Calculated properties

We ran HSE on Ta2W4C3N3 [P3m1] and found that its density of states within about 0.4 eV of the Fermi level is 0.153 states/eV per atom, its shear modulus (Hill average) is 264.7 GPa, its Young's modulus (Hill average) is 648.8 GPa, its elastic constant C11 is 732.9 GPa, its elastic constant C12 is 226.7 GPa and its elastic constant C13 is 179.1 GPa.